First-principles data

Crystal & Symmetry & Case & Theory & Remark & Result \\
\hline
K2NiF4-type Ba$_2$ZrO$_4$ & - & (100) surface plane, 10.4 Å thin film & r2SCAN+D3(BJ)-ATM & - & electron affinity 0.77 eV \\
tetragonal Au1 Ba1 Ge1 In2 & I4mm & - & AM05 & - & density of states N(E) averaged over approximately E$_F$ ± 0.4 eV 0.360 states/eV per atom \\
CaMgAu4In2 & R-3m & (11-20) surface, 7.1 Å film & GGA-PBEsol & - & work function Φ 4.05 eV \\
tetragonal Ir2 Se4 Zn1 & I4$_1$/amd & - & HSE & - & computed widest DOS gap near the Fermi level E$_F$ 1.651 eV; computed E$_{gap}$ (HOMO-LUMO) 1.651 eV \\
SrPdCuAsSb & P4/nmm & (100) surface, 4.5 Å film & r²SCAN & - & surface energy γ 0.68 J m⁻² \\
orthorhombic Cd3 O8 Sn2 Zn1 & Imm2 & Cd$_{Sn}^{0}$, 28-atom simulation cell & vdW-DF2 & - & total magnetic moment per cell 1.982 μB; highest spin moment of any atom 0.286 μB \\
rhombohedral Al4 In1 N2 P3 & R3m & (11$\bar{2}$0) surface plane, 5.5 Å thin film & GGA-PBEsol & - & computed band gap 0.67 eV \\
trigonal Ag1 Au1 In3 Pt1 Y3 & P3 & Y$_{i}^{0}$, 27-atom cell, chemical potentials of the pure elements & GGA-PBEsol & - & formation energy 3.67 eV \\
tetragonal Mg2 Pd9 Ta1 & P4/mmm & Va$_{Pd}^{0}$ (site 1 of 4), 24-atom simulation cell & r²SCAN & - & density of states N(E) averaged over approximately E$_F$ ± 0.4 eV 0.654 states/eV per atom \\
triclinic Ga3 In1 Se3 Te1 & P1 & Se$_{Te}^{0}$ (site 1 of 2), 32-atom cell, chemical potentials of the pure elements & LDA & doubtful: it includes the strain energy of another functional's geometry & formation energy -0.40 eV \\
Ti8C3N4 & C2/m & - & MS0 & - & density of states N(E) averaged over approximately E$_F$ ± 0.4 eV 0.313 states/eV per atom \\
tetragonal Au1 Ga3 Sc4 & P4/mmm & Li$_{Au}$, on 1 of 4 sublattice sites & PET-MAD-S 1.6 (machine-learned potential) & - & substitution energy E$_{sub}$ 1.24 eV \\